rhombohedral FeNiSi4 [R-3m, no. 166]; optB86b-vdW (remark: doubtful: it includes the strain energy of another functional's geometry); energy of formation -0.36 eV per atom
orthorhombic Sn2S3Se [Ima2, no. 46], (001)-plane biaxial strain: -0.5%; PET-OMat-S (machine-learned potential); volume 24.9 Å³ per atom
rhombohedral BiFeO3 [R3c], at 4.5 GPa; hybrid DFT (HSE06); net moment 0.00 μB per atom [measured: BiFeO3 (perovskite): saturation moment per atom 0.01 μB (in a saturating field, 5 K, weak ferromagnetism of canted antiferromagnet, epitaxial film, SQUID magnetometry)]
rhombohedral GeSb2Te4 (GST-124) [R-3m, no. 166], +2% uniaxial strain parallel to [1-100]; DFT (PBEsol) (remark: doubtful); density of states within about 0.2 eV of the Fermi level 0.339 states/eV per atom
InGaAl8As10 [Cm], -2% biaxial strain in the (100) plane; DFT (PBE); lattice constant a 21.44 Å; lattice constant b 4.012 Å; lattice constant c 11.30 Å; density 4.070 g/cm³; mean distance to the nearest neighbour 2.463 Å; shortest distance from As to its first shell of neighbours 2.446 Å
1T-hafnium(IV) selenide [P-3m1, no. 164], (0001)-plane biaxial strain: -0.5%; PBE+D3(BJ); strain normal to the (0001) plane 0.189 %
trigonal Se (elemental selenium) [P3121, no. 152]; revPBE+D3(BJ); calculated band gap 0.34 eV [measured: band gap 1.74 eV]
MnFePt2Ni4 [C2/m]; RPBE; net moment 1.22 μB per atom